## titania(B), strained +4.5% in shear between [001] and [010]
PBEsol results
effective mass of electrons: 2.02 m_e
measured: unstrained TiO2 (anatase, I41/amd): electron mass = 1 m_e (approximate)